crystal; space group; case; functional; result
MgTe (magnesium telluride); #136; -; WC; median optical excitation energy 4.944 eV
AgGaSeSO8; C2/m; C2/m order with 0% unlike pairs; GGA-PBEsol; "median optical excitation energy 8.999 eV; energy relative to the Cm ordering 0.956 meV/atom"
Sc2VAsO8; Amm2; -; rMS-RPBEl; median optical excitation energy 7.626 eV
Ag4Hf2Se5S; #6; -; r²SCAN; median optical excitation energy 4.129 eV
Pb2ZrSnO6; #123; -; GGA-PBEsol; median optical excitation energy 5.785 eV
GeCl3; R-3; at 1 GPa; r²SCAN+D3(BJ); median optical excitation energy 9.148 eV
Ba3As2S8; #164; -; HLE16; median optical excitation energy 6.506 eV
CaBi2TiO6; #146; -; GGA-PBEsol; median optical excitation energy 5.578 eV
Sr3Sn2GeF18; #155; -; GGA-PBEsol; median optical excitation energy 13.17 eV
SrO2 (strontium peroxide); #62; (001)-plane biaxial strain: +1.6%; r²SCAN; "median optical excitation energy 10.10 eV; mean in-plane stress σ∥ (positive = tensile) 1.425 GPa"
Sr3ZnO4; #38; at the lattice parameters of Ba3ZnO4; G0W0+BSE; median optical excitation energy 5.944 eV
CsRbSn2O3; #166; -; HSE06+BSE; median optical excitation energy 3.880 eV
MgZnBiSbN4; Pc; -1% biaxial strain in the (001) plane; r²SCAN; "median optical excitation energy 4.822 eV; strain energy Es 0.542 meV/atom; mean in-plane stress σ∥ (positive = tensile) -0.518 GPa"
SbGaO3; #62; -; MS-PBEl; median optical excitation energy 6.010 eV
In4NPAs2; #115; -; TASK; median optical excitation energy 4.285 eV
cubic double perovskite strontium aluminum tantalate; -; uniaxial ε_[110] = +2%, ε⊥ = 0; TASK; median optical excitation energy 11.03 eV
cinnabar cadmium telluride; -; -; SCAN+rVV10; median optical excitation energy 3.536 eV
Cu2ZnSiTe4; #39; -; r²SCAN; "median optical excitation energy 3.574 eV; energy relative to the I-42m ordering 3.620 meV/atom"
4H-SnS2; P63mc; -2% uniaxial strain along [11-20]; mTASK; median optical excitation energy 7.359 eV
BaAgSbO4; P-42c; -; TASK; median optical excitation energy 10.17 eV
CdTiCl6; #148; -; r²SCAN; median optical excitation energy 5.375 eV
gurimite (barium orthovanadate); -; -0.5% strain applied along the [1-100] axis; r²SCAN; "median optical excitation energy 7.991 eV; strain energy Es 0.159 meV/atom; uniaxial tensile stress (negative in compression) -0.417 GPa"
Al3GaO4; C2; +2% biaxial strain in the (001) plane; HSE06+BSE; median optical excitation energy 6.053 eV
H8TiN2F6; #164; -; rev-vdW-DF2; median optical excitation energy 10.22 eV
AgH4WNO4; #82; -; TASK; median optical excitation energy 10.19 eV
NaScTe2; #166; -; GGA-PBEsol; median optical excitation energy 3.396 eV
Ba3MoO6; #12; -; GGA-PBEsol; median optical excitation energy 6.824 eV
γ-germanium nitride; -; (110)-plane biaxial strain: -0.8%; mBJ; median optical excitation energy 9.570 eV
CuGa4AlTe8; P-42m; -3% uniaxial strain along [001]; GGA-PBEsol; "median optical excitation energy 3.021 eV; strain energy Es 3.047 meV/atom; uniaxial tensile stress (negative in compression) -1.066 GPa"
N (nitrogen); #71; -; LAK; median optical excitation energy 12.32 eV
Li2HgSiSSe3; #8; -; GGA-PBEsol; median optical excitation energy 4.980 eV
HgTe (mercury telluride); #154; -3.6% strain applied along the [0001] axis; LDA; "median optical excitation energy 2.221 eV; strain energy Es 5.051 meV/atom; uniaxial tensile stress (negative in compression) -1.454 GPa"